Simulation summary

* Zr$_{3}$HfO (space group R-3m), Se replacing O (Se$_{O}$), sublattice concentration 1/7: DFT (PBEsol) mean density of states in a window of roughly ±0.4 eV centred on E$_{F}$ 0.797 states/eV per atom
* (010)-oriented ZnNiRh$_{4}$ surface (space group C2/m), film 11.8 angstroms in thickness: DFT-LDA WF 4.71 eV